## FH₆PSi, sheet
GGA-PBEsol results
electron effective mass: 0.48 mₑ